Computed values

Compound; Space group; Method; Calculated smallest direct band-gap energy E_g,dir [eV]
tetragonal MgSnSb2; I-42d; hybrid DFT (HSE06); 1.03
rhombohedral Sc2(SO4)3; R-3; hybrid DFT (HSE06); 6.71